With r2SCAN+U, we obtain for MoLiP2O7 (P2_1, monoclinic) a dE_g/dP of 62.7 meV/GPa, a theoretical change in band gap per unit volumetric strain of -3.69 eV, a theoretical volume deformation potential of the minimum direct band gap of -3.30 eV, a d ln M/d ln V of 0.01 and a bulk modulus under hydrostatic loading of 58.8 GPa.
Calculations on Y3Rh9B2As (P-3m1) with DFT-r2SCAN yield a ΔHf of -0.74 eV atom⁻¹.
Calculations on CrMoNb2 (Imma, orthorhombic) with DFT-r2SCAN yield a mean imaginary dielectric constant ε₂ due to interband transitions at wavelengths of 800 to 2500 nm of 44.
Calculations on MnLa6Sb15 (Imm2, orthorhombic) with r2SCAN+rVV10 yield a saturation magnetisation μ_0M_s of 0.068 T and a degree of spin polarisation at the Fermi energy of 2 %.
Calculations on V3Hf2P2 (C2/m, monoclinic) with DFT-r2SCAN yield a B0 of 179 GPa.
With DFT-r2SCAN, we obtain for Al2PdRu (Fm-3m, cubic) a Ru 4d partial density of states at the Fermi level per eV per Ru atom of 0.71, a Pd 4d partial density of states at the Fermi level per eV per Pd atom of 0.26 and an Al 3p partial density of states at the Fermi level per eV per Al atom of 0.16.
With DFT-r2SCAN, we obtain for Cu4MnZr (F-43m, cubic) a mean atoms-in-molecules (AIM) basin volume for Zr of 14.2 Å^3, a mean atoms-in-molecules (AIM) basin volume for Mn of 13.9 Å^3 and a mean atoms-in-molecules (AIM) basin volume for Cu of 13.7 Å^3.
Calculations on AlIn3Zr4 (P4/mmm, tetragonal) with DFT-r2SCAN yield a number of electrons in occupied 4d states per Zr atom of 3.1, a centroid of the occupied Zr 4d PDOS (EF = 0) of -1.58 eV, a number of electrons in occupied 5s states per In atom of 1.0, a centroid of the occupied In 5s PDOS (EF = 0) of -6.14 eV, a number of electrons in occupied 5p states per In atom of 2.3 and a centroid of the occupied In 5p PDOS (EF = 0) of -2.77 eV.
With DFT-r2SCAN, we obtain for Ti4Ru5Ge (P4/mmm) a ΔHf of -0.74 eV atom⁻¹.
With r2SCAN+U, we obtain for V2O3 (P-1, triclinic) an electron effective mass at 6° from the b axis of 36 m_0.
Calculations on CuPtHfSc (F-43m, cubic) with DFT-r2SCAN (remark: metallic, and in good metals electrons carry most of the heat) yield a Pugh ratio (K/G) of 3.03, a longitudinal acoustic velocity of 4.28 km/s, a transverse elastic wave velocity vt of 2.05 km/s, an average sound velocity of 2.30 km/s, a characteristic Debye temperature Θ of 265 K and a minimum lattice thermal conductivity of 0.69 W/m-K.
With r2SCAN+SOC, we obtain for VNi2S4 (Imma, orthorhombic) a V orbital moment for magnetization along the c axis of -0.019 Bohr magnetons and an orbital contribution to the V magnetic moment with spins oriented along the a axis of -0.024 Bohr magnetons.
Calculations on C16H12N2O5Zn (P2_1, monoclinic) with r2SCAN+rVV10 yield a ΔHf of -0.33 eV atom⁻¹.
Calculations on Sc2SbS (R-3m, rhombohedral) with DFT-r2SCAN yield a D(EF) with spin-orbit interaction of 0.47 per eV per atom.
Calculations on Y4GeTe3 (I4/mmm, tetragonal) with r2SCAN+rVV10 yield a centroid of the occupied Te 5s PDOS (EF = 0) of -12.83 eV, a number of electrons in occupied 5p states per Te atom of 4.5 and a centroid of the occupied Te 5p PDOS (EF = 0) of -4.50 eV.
With DFT-r2SCAN, we obtain for FeGdON (Pca2_1, orthorhombic) a net magnetic moment μ of 0.00 Bohr magnetons per atom.
With DFT-r2SCAN, we obtain for Zn4ScGd (P6/mmm, hexagonal) an imaginary dielectric function ε2 (interband only) at 0.5 eV of 33, an imaginary dielectric function ε2 (interband only) at 0.75 eV of 32, an imaginary dielectric function ε2 (interband only) at 1 eV of 35, an imaginary dielectric function ε2 (interband only) at 1.25 eV of 27, an imaginary dielectric function ε2 (interband only) at 1.5 eV of 22 and an imaginary dielectric function ε2 (interband only) at 2 eV of 12.
With r2SCAN shifted to the HSE06 gap, we obtain for K5RhO4F2 (Amm2) a theoretical onset energy in excess of the band gap Eg of 0.05 eV, a threshold energy for direct absorption of 10 per micrometer of 2.66 eV, an α_direct at λ = 589 nm of 0.00 per μm and a maximum theoretical PV efficiency for a 0.5-micrometer-thick absorber (direct absorption only) of 8.9 %.
Calculations on C20H28N2O10 (P-1) with r2SCAN+rVV10 yield an average electron effective mass of 7.90 m_0.
With r2SCAN+rVV10, we obtain for Mg2AgGeTe4 (I-42m, tetragonal) a centroid of the occupied Te 5s PDOS (EF = 0) of -11.67 eV, a number of electrons in occupied 5p states per Te atom of 4.8 and a centroid of the occupied Te 5p PDOS (EF = 0) of -3.03 eV.
Calculations on MnCdCu2S4 (I-42m, tetragonal) with DFT-r2SCAN yield a free-carrier plasma frequency of 2.18 eV, a root-mean-square Fermi velocity of 3.20 ×10⁵ m/s, a resistivity–mean free path product (ρλ) of 37.8 ×10⁻¹⁶ Ω m², a smallest principal plasma frequency of 2.04 eV, a maximum Drude plasma frequency of 2.45 eV and a ρλ product along the best axis of 31.4 ×10⁻¹⁶ Ω m².
With DFT-r2SCAN, we obtain for Gd2SiO4Te (Pbcm) a number of electrons in occupied 5d states per Gd atom of 1.4, a mean energy of the filled gadolinium 5d states measured from the valence band edge of -4.71 eV, a number of electrons in occupied 4f states per Gd atom of 7.1, a mean energy of the filled gadolinium 4f states measured from the valence band edge of -5.34 eV, a number of electrons in occupied 3p states per Si atom of 0.9 and a mean energy of the filled silicon 3p states measured from the valence band edge of -6.87 eV.
With DFT-r2SCAN, we obtain for RhRu6V5 (Immm, orthorhombic) a number of electrons in occupied 3d states per V atom of 3.8, a centroid of the occupied V 3d PDOS (EF = 0) of -2.68 eV, a number of electrons in occupied 4d states per Ru atom of 7.3, a centroid of the occupied Ru 4d PDOS (EF = 0) of -3.22 eV, a number of electrons in occupied 4d states per Rh atom of 8.2 and a centroid of the occupied Rh 4d PDOS (EF = 0) of -3.30 eV.
Calculations on C21H18O7 (P1, triclinic) with r2SCAN+rVV10 yield a B0 of 12 GPa.